Calculations on a (101̄1)-oriented N₂PU₂ surface (P3̄m1, #164) (11.6 Å film) with optPBE-vdW yield an electron spin polarization in an energy window around EF of 53.69 % and a largest on-site spin moment of 1.712 μB.